Computed values

| Crystal | Method | Remark | Result | observed |
|---|---|---|---|---|
| ZnSnAs2(100) [I-42d]/Ge(100) [Fd-3m] stack, coincidence cell 3 | r2SCAN+rVV10 | this method missed its lab check | valence offset (film less substrate) -0.25 eV; conduction offset (film less substrate) -0.34 eV | - |
| P3121 BaZnO2(10-10) on R-3m YOF(0001) | r2SCAN+rVV10 with HSE06 band edges | - | valence offset (film less substrate) 0.70 eV; conduction offset (film less substrate) -1.98 eV | - |
| CuI(110) [F-43m]/AlInAs2(112) [P-4m2] [zincblende (110)] stack, coincidence cell 2 | HSE | not checked against measurements | valence offset (film less substrate) -0.11 eV; conduction offset (film less substrate) 1.02 eV | - |
| Ba2ZnO3(001) [C2/c]/CuAlO2(10-10) [P63/mmc] stack | r2SCAN+rVV10 with HSE06 band edges | - | valence offset (film less substrate) -0.74 eV; conduction offset (film less substrate) 0.22 eV | - |
| BaTe(100) [Fm-3m]/Ga2AsP(001) [P-4m2] [zincblende (100)] stack | r2SCAN+rVV10 with HSE06 band edges | - | valence offset (film less substrate) -0.61 eV; conduction offset (film less substrate) -0.33 eV | - |
| Fd-3m Ge(110) on Fd-3m Si(110), fit 3 | r2SCAN+rVV10 with HSE06 band edges | - | valence offset (film less substrate) 0.92 eV | the interface of Si with Ge: valence band offset = 0.21 eV (in size, capacitance-voltage) |
| ScAl3N4(010) [Cm] [wurtzite (11-20)]/RuP2(010) [Pnnm] stack | r2SCAN+rVV10 with HSE06 band edges | - | valence offset (film less substrate) -1.93 eV; conduction offset (film less substrate) 2.06 eV | - |
| GeTe(110) [Fm-3m]/Si2CN4(100) [Aea2] stack | r2SCAN+rVV10 with HSE06 band edges | - | valence offset (film less substrate) 2.29 eV; conduction offset (film less substrate) -3.20 eV | - |
| Ca3SnO(110) [Pm-3m]/Ba2ZnSb2(010) [Ibam] stack | r2SCAN+rVV10 with HSE06 band edges | - | valence offset (film less substrate) 0.90 eV; conduction offset (film less substrate) 0.53 eV | - |
| GaN(110) [F-43m]/BN(0001) [P63/mmc] stack | r2SCAN+rVV10 with HSE06 band edges | - | valence offset (film less substrate) 0.30 eV; conduction offset (film less substrate) -2.22 eV | - |
| PdSe(001) [P42/mbc]/Sr3As4(110) [Fdd2] stack | r2SCAN+rVV10 with HSE06 band edges | - | valence offset (film less substrate) -0.01 eV; conduction offset (film less substrate) -0.23 eV | - |
| SiC(110) [F-43m]/BaAgSb(11-20) [P63/mmc] stack | r2SCAN+rVV10 with HSE06 band edges | - | valence offset (film less substrate) -1.28 eV; conduction offset (film less substrate) 0.59 eV | - |
| Pb3O4(100) [Pbam]/YOF(0001) [R-3m] stack | r2SCAN+rVV10 with HSE06 band edges | - | valence offset (film less substrate) 0.83 eV; conduction offset (film less substrate) -4.09 eV | - |
| AlInAs2(100) [P-4m2] [zincblende (110)]/AgInS2(110) [I-42d] stack, coincidence cell 2 | r2SCAN+rVV10 with HSE06 band edges | not checked against measurements | valence offset (film less substrate) 0.91 eV; conduction offset (film less substrate) 0.86 eV | - |
| SrZn2As2(0001) [P-3m1]/Si3N4(0001) [P63/m] stack | r2SCAN+rVV10 with HSE06 band edges | - | valence offset (film less substrate) 0.44 eV; conduction offset (film less substrate) -4.27 eV | - |
| P63mc ZnO(10-10) on I41/amd YVO4(110) | r2SCAN+rVV10 with HSE06 band edges | - | valence offset (film less substrate) 1.05 eV; conduction offset (film less substrate) -0.88 eV | - |
| ZrCl2(0001) [R3m]/Mg3P2(100) [Ia-3] stack | r2SCAN+rVV10 with HSE06 band edges | - | valence offset (film less substrate) 1.13 eV; conduction offset (film less substrate) 0.27 eV | - |
| P-3m1 HfS2(0001) on R-3c Al2O3(0001) | r2SCAN+rVV10 with HSE06 band edges | - | valence offset (film less substrate) 0.52 eV; conduction offset (film less substrate) -5.83 eV | - |
| I-42d AgGaTe2(110) on F-43m GaSb(110) | HSE | not checked against measurements | valence offset (film less substrate) -0.53 eV; conduction offset (film less substrate) -0.11 eV | - |
| F-43m ZnTe(110) on P-4m2 Si3Ge(112) [diamond structure (110)] | r2SCAN+rVV10 with HSE06 band edges | - | valence offset (film less substrate) -0.70 eV; conduction offset (film less substrate) 0.51 eV | - |
| KHgF3(110) [Pm-3m]/ZnSe(110) [F-43m] stack | r2SCAN+rVV10 with HSE06 band edges | - | valence offset (film less substrate) -1.10 eV; conduction offset (film less substrate) -1.28 eV | - |
| AlGaN2(010) [Pmc21] [wurtzite (10-10)]/CuGaO2(11-20) [R-3m] stack | r2SCAN+rVV10 with HSE06 band edges | - | valence offset (film less substrate) -0.46 eV; conduction offset (film less substrate) 1.49 eV | - |
| ZrSiO4(110) [I41/amd]/Ge2ON2(110) [Cmc21] stack | r2SCAN+rVV10 with HSE06 band edges | - | valence offset (film less substrate) -1.93 eV; conduction offset (film less substrate) 0.10 eV | - |
| BiVO4(010) [Pbcn]/CaSnO3(0001) [R-3] stack | r2SCAN+rVV10 with HSE06 band edges | - | valence offset (film less substrate) -2.18 eV; conduction offset (film less substrate) -3.44 eV | - |
| Pnnm RuP2(101) on F-43m InAs(100) | r2SCAN+rVV10 with HSE06 band edges | - | valence offset (film less substrate) -0.09 eV; conduction offset (film less substrate) 0.67 eV | - |
| As2Te3(001) [C2/m]/BaCu2Se2(101) [Pnma] stack | r2SCAN+rVV10 with HSE06 band edges | - | valence offset (film less substrate) 0.00 eV; conduction offset (film less substrate) -1.02 eV | - |
| BaO(100) [Fm-3m]/Au2O3(010) [Fdd2] stack | r2SCAN+rVV10 with HSE06 band edges | - | valence offset (film less substrate) 0.44 eV; conduction offset (film less substrate) 1.16 eV | - |
| InNbO4(010) [P2/c]/SrF2(111) [Fm-3m] stack | r2SCAN+rVV10 with HSE06 band edges | - | valence offset (film less substrate) 2.39 eV; conduction offset (film less substrate) -1.81 eV | - |
| F-43m CuBr(110) on F-43m AlP(110) | r2SCAN+rVV10 with HSE06 band edges | not checked against measurements | valence offset (film less substrate) 0.09 eV; conduction offset (film less substrate) 0.01 eV | - |
| Pnma GeSe(100) on I-42d AgInSe2(110) | r2SCAN+rVV10 with HSE06 band edges | - | valence offset (film less substrate) 0.51 eV; conduction offset (film less substrate) 0.96 eV | - |
| P-1 HfZrO4(001) [baddeleyite (001)] on P63mc CdSe(11-20) | r2SCAN+rVV10 with HSE06 band edges | - | valence offset (film less substrate) -2.12 eV; conduction offset (film less substrate) 1.79 eV | - |
| AlPO4(10-10) [P3121]/HfO2(110) [Fm-3m] stack | r2SCAN+rVV10 with HSE06 band edges | - | valence offset (film less substrate) -2.06 eV; conduction offset (film less substrate) 0.35 eV | - |